DFT results

MACE-MPA-0 (machine-learned potential) predicts that Cs3Rb3Cl2Br4 [C2] has a mean atomic volume of 44 A^3/atom. HSE06+D3 predicts that Ga2TeSe [P-6m2] (-1.2% uniaxial strain along [11-20]) has a lowest ω_opt(Γ) (< 0 if imaginary) of 15.60 cm^-1. OFR2 predicts that FePt2Ni [P4/mmm, #123] (-1.5% uniaxial strain along [001]) has a calculated bandgap of 0.0 eV. PBEsol predicts that MgAuP [P4/nmm] has a lowest ω_opt(Γ) (< 0 if imaginary) of -105.7 cm^-1. BEEF-vdW gives IrPtAl2 [Cmme, #67] (remark: without LO-TO splitting) a highest Γ-point phonon frequency of 402 cm^-1. MACE-MPA-0 (machine-learned potential) gives Cu3Au-type TiIr3 (+2% biaxial strain in the (111) plane, other dimensions held) (remark: without LO-TO splitting) a highest Γ-point phonon frequency of 164 cm^-1. OFR2 predicts that Rh2CuAl4 [P4/mmm, #123] (remark: doubtful) has a density of states within about 0.2 eV of the Fermi energy of 0.396 states/eV per atom. Measurements on unstrained CuGaS2 (chalcopyrite, I-42d) find a band gap of 2.43 eV (300 K). HISS+SOC predicts that chalcopyrite CuGaS2 [I-42d] (-1% uniaxial strain along [110]) has a calculated direct band gap of 2.895 eV, a total energy per atom referenced to zero strain of 0.624 meV atom⁻¹ and a uniaxial stress σ (positive in tension) of -1.077 GPa. r2SCAN gives CaMg3Bi2N6 [P1] (remark: doubtful) a static ε_r of 11. HSE06 predicts that CaLa2Ir [R3m, #160] (remark: without LO-TO splitting) has a highest Γ-point phonon frequency of 138 cm^-1. HSE06 gives Mg2Zn2S2SeTe [Pm] a calculated bandgap of 2.6 eV. r2SCAN-L predicts that D019 Ni3In has a density of states within about 0.4 eV of the Fermi energy of 1.014 states/eV per atom, a spin polarization near E_F of -30.97 % and a largest atomic spin magnetic moment of 0.241 μB. PBEsol gives ScLiGa2 [R-3m, #166] a (ρλ)_avg over directions of 17.12 10⁻¹⁶ Ω m², a bulk resistivity × MFP, basal plane of 18.95 10⁻¹⁶ Ω m², an out-of-plane (c-axis) ρλ product of 14.35 10⁻¹⁶ Ω m², a VRH Poisson's ratio of 0.235, a polycrystalline longitudinal sound velocity of 5.094 km/s and an isotropic aggregate V_S of 2.996 km/s. r2SCAN predicts that SiGe [Fmmm, #69] (-0.5% biaxial strain in the (001) plane) has a lattice constant a of 3.896 angstrom, a cell parameter along the b axis of 9.449 angstrom, a c-axis length of 9.742 angstrom, a crystallographic density D_x of 3.731 g/cc, a mean NN distance of 2.383 angstrom and a shortest Si nearest-neighbour distance of 2.345 angstrom. MS-B86bl predicts that Sr5In [R32] (remark: doubtful: the average over energy may be far from the value at the Fermi level itself, and can even change the other way) has a density of states within about 0.2 eV of the Fermi energy of 1.171 states/eV per atom. HSE06 gives B2PAs [P-4m2] (+1.5% biaxial strain in the (100) plane) a calculated direct band gap of 1.871 eV, a total energy per atom referenced to zero strain of 7.164 meV atom⁻¹ and an average in-plane stress (tensile positive) of 5.948 GPa. PBEsol gives K2Al2SeS3 [P1, #1] an E_form of -1.2 eV atom⁻¹. PET-MAD-S 1.6 (machine-learned potential) gives CaHgBr2 [R-3m, #166] (remark: without LO-TO splitting) a highest Γ-point phonon frequency of 240 cm^-1. Experiment gives unstrained PtNi3 (Cu3Au type (L1_2), ordered, Pm-3m) a saturation moment per atom of 0.38 μB (annealed, ordered; extrapolated to 0 K). r2SCAN gives L12 PtNi3 [Pm-3m] (+1.5% biaxial strain in the (001) plane) a net magnetic moment μ of 0.7 μB per atom. PBEsol predicts that Hf2Ga [I4/mmm] (on the lattice of Ti2Ga) has a density of states within about 0.2 eV of the Fermi energy of 0.717 states/eV per atom, a mean carrier speed at the Fermi energy of 4.285 10⁵ m/s, a ħω_p (directional average) of 5.174 eV, a Drude plasma frequency for light polarized in the basal plane of 5.756 eV, a Drude plasma frequency for light polarized along c of 3.751 eV and a (ρλ)_avg over directions of 9.412 10⁻¹⁶ Ω m². PBEsol gives Zn2GaAl [C2/m, #12] (at 8 GPa) a density of states within about 0.2 eV of the Fermi energy of 0.286 states/eV per atom and a mean carrier speed at the Fermi energy of 13.80 10⁵ m/s. SevenNet-0 (machine-learned potential) gives GdLiO2 [R-3m, #166] a mean atomic volume of 16 A^3/atom. BEEF-vdW predicts that Y2La2O [P4/mmm, #123] (on the lattice of Y2Sc2O) has a density of states within about 0.2 eV of the Fermi energy of 1.016 states/eV per atom. HSE06 gives Sn3SiO8 [P3] a calculated bandgap of 4.2 eV. r2SCAN+SOC gives AuZn [P4/nmm, #129] a density of states within about 0.4 eV of the Fermi energy of 0.309 states/eV per atom. GFN1-xTB (tight binding) predicts that ZrMoS4 [R3m] (remark: doubtful: it relaxed to a cell whose proportions differ from the given one's by over 8%) has a mean atomic volume of 19 A^3/atom. PET-OMat-S+D3(BJ) (machine-learned potential) gives Pt3HgO6 [Cmmm, #65] a lowest ω_opt(Γ) (< 0 if imaginary) of 75.26 cm^-1, a lattice thermal conductivity (κ_xx + κ_yy + κ_zz)/3 at 300 K of 28.72 W/(m·K) and a κ_l,avg (300 K, no isotope scattering) of 29.14 W/(m·K). r2SCAN predicts that YZn2Si [Amm2] has a density of states within about 0.2 eV of the Fermi energy of 0.291 states/eV per atom. r2SCAN predicts that Al3Ga2Sb2As3 [Cm, #8] has an average distance between Al and its 4 nearest neighbours of 2.529 angstrom and an average distance between Ga and its 4 nearest neighbours of 2.560 angstrom. HSE06 predicts that Ti10PbSi [C2/m] has a mean atomic volume of 17 A^3/atom. PET-MAD-S 1.6 (machine-learned potential) predicts that Y2ScPt6Pd3 [C2/m, #12] (+1.5% biaxial strain in the (010) plane, other dimensions held) has a lowest ω_opt(Γ) (< 0 if imaginary) of 59.80 cm^-1. MACE-MPA-0 (machine-learned potential) predicts that Mg3InGaO6 [R3m] (remark: without LO-TO splitting) has a highest Γ-point phonon frequency of 607 cm^-1.